GeSe2 in non-crystalline form, reaction Se-Se + HCl → Se-Cl + H-Se of one molecule with one Se-Se bond, at one 2.4 Å bond picked for a low transition state, with the attacked Se bonded to 1 Ge and 1 Se, and the leaving Se to 1 Ge and 1 Se at an angle of 94° to the bond; PBE0-D3(BJ) on r2SCAN+rVV10 geometries (remark: the same calculation in r2SCAN+rVV10 missed its lab check on reaction energies; a learned potential made the glass); reaction energy (from the free gas and the empty glass, negative if favourable) 0.71 eV
ScF3(100) (6-fold coordinated site), ligand transfer F* + SiCl2(CH3)2 → Cl* + SiFCl(CH3)2, which hands Cl to a top Sc atom (originally bonded to 6 F), 1.62 nm² supercell; RPBE//r2SCAN+rVV10 (remark: not checked against measurements; other bonds change too); reaction energy (from the most strongly bound state found to the separated products) 0.57 eV
Hf(NH3)F2* → HfF2* + NH3* on Hf/N-terminated HfN(100); r2SCAN+rVV10//rev-vdW-DF2 (remark: this method puts whole depositions too far uphill); reaction energy (each species adsorbed separately) 0.08 eV
reaction Ir(CH2CHCH2)* → Ir* + CH2CHCH2* on Si-terminated IrSi(011) (axes b < a < c) precovered with 15.3 Si per nm², supercell area of 1.57 nm²; r2SCAN+rVV10//rev-vdW-DF2 (remark: this method puts whole depositions too far uphill; the surface itself rearranges; an adsorbed state may be short-lived; the layer is metastable); reaction energy (each species adsorbed separately) 0.35 eV
clean RuAl(110), etch step CF4(g) → CF3 (on 2 Ru) + F (on 1 Al and 1 Ru) (CF4 breaking its C-F bond), 1.00 nm² supercell; r2SCAN+rVV10 (remark: not checked against measurements; its electronic state is in doubt; r2SCAN+rVV10's magnetism here may be an artefact); reaction energy (from the separated reactants to the product) -1.40 eV
Si(110) with a single hydrogen atom chemisorbed on each first-layer silicon atom, etch step Cl2(g) → Cl (held as an anion, near the surface but with no covalent bond to it) + Cl (on the site's neighbour Si), with the surface's Si-Si parted, and Si-H formed (the first reaction of Cl2 near the Si-Si chain bond of (*Si)(*SiH)2SiH), cell area 1.25 nm²; r2SCAN+rVV10 (remark: not checked against measurements; the path was followed in a higher electronic state); reaction energy (from the separated reactants to the product) 0.15 eV
the reaction Ni(CH3CH(CH3)NCHCHNC(CH3)CH3)* → Ni* + CH3CH(CH3)NCHCHNC(CH3)CH3* on Ni(111); RPBE//rev-vdW-DF2 (remark: this method puts whole depositions too far uphill); reaction energy (each species adsorbed separately) 0.25 eV
bare GaAs(110), etch step (*AsH)(*Br)2GaBr → the surface without it + GaBr3(g) (GaBr3 leaving; once the site has reacted with 3 HBr), 1.35 nm² cell; RPBE//r2SCAN+rVV10 (remark: not checked against measurements); reaction energy (to the separated products) 0.18 eV
β-Si3N4(0001) surface with 6.0 NH2 and 6.0 NH groups per nm², etch step (*N)HfF3 + HCl(g) → *NH + HfClF3(g) (HCl breaking the last Hf-N back bond; once the site has reacted with 2 HF; Hf in place of the reacting Si atom; the site also has a dative bond to *NH2), 1.50 nm² supercell; HSE06-D3(BJ)//r2SCAN+rVV10 (remark: not checked against measurements); reaction energy (from the separated reactants to the separated products) 0.77 eV; reaction energy (from the separated reactants to the adsorbed products, before desorption) -1.50 eV; desorption energy of the gaseous product 2.27 eV
otherwise H-terminated Si(110), reaction Cl* + H* → HCl(g) (recombinative desorption) at two top atoms that face each other across a trough (Si-Cl and Ge-H), 1.25 nm² supercell; rev-vdW-DF2//r2SCAN+rVV10 (remark: not checked against measurements); reaction energy (to the separated products) 2.75 eV; reaction energy (to the adsorbed products, before desorption) 2.53 eV; desorption energy of the gaseous product 0.22 eV
elementary step CH3CH(CH2)NCHCNC(CH3)CH3* → CH3CH(CH)NCHCNC(CH3)CH3* + H* at the Co/Si-terminated (110) surface of CoSi2; optB88-vdW//rev-vdW-DF2 (remark: not checked against measurements); reaction energy (each species adsorbed separately) 0.17 eV
decomposition of adsorbed SiBr3CH3 to adsorbed SiBr2CH3 and adsorbed Br on silicon-terminated HfSi(210) (indexed with b < c < a); r2SCAN+rVV10//rev-vdW-DF2 (remark: not checked against measurements); reaction energy (each species adsorbed separately) -2.04 eV